DFT results

Crystal  Space group  Case  Method  Remark  Result  experiment
beta-magnesium orthosilicate  -  point defect Bi_Mg (site 1 of 3), 1-in-8 replacement  MS-PBEl  doubtful: it includes the strain energy of another functional's geometry  substitution energy E_sub 7.91 eV  -
Rb₂NiF₄  I4/mmm  -  DFT (r2SCAN)  -  length of lattice vector a 4.075 Å; cell parameter along the c axis 13.69 Å  a = 4.087, c = 13.71 Å (tetragonal, X-ray powder diffraction)
Sc₃AuGa₂  P4/mmm  (110) surface, 7.2 Å thick film  hybrid DFT (HSE06)  doubtful: it includes the strain energy of another functional's geometry  E_surf 1.21 J/m2  -
GeCr₂VSe₄S₂  P1  -  hybrid DFT (HSE06)  -  max. atomic spin moment m_s 3.048 μB  -
ZrPtGe  Pnma  -  optB86b-vdW  doubtful: it includes the strain energy of another functional's geometry  formation energy -1.02 eV/atom  -
PbCdSn₂Se₄  P2/m  point defect Cl_Se (next to 1 Cd, 2 Pb and 3 Sn), 1-in-16 replacement  DFT (r2SCAN)  doubtful: the cells may differ in a second way, such as a distortion that only some of them made, so their differences needn't come from the stated change  length of lattice vector a 7.362 Å; cell length b 4.287 Å; cell parameter along the c axis 7.380 Å; average distance from the dopant site to its 6 nearest neighbors 3.115 Å; ΔV/V (per-atom volumes) 2.076 %  -
MgVO₃  Cmcm  point defect Na_Mg, 1-in-6 replacement  DFT (PBEsol)  -  substitution energy E_sub 1.32 eV  -
magnesium germanium arsenide  I-42d  point defect B_Ge, 1-in-8 replacement  hybrid DFT (HSE06)  -  calculated largest spacing between adjacent energy levels near the Fermi level 1.559 eV; calculated HOMO-LUMO gap 0.000 eV  -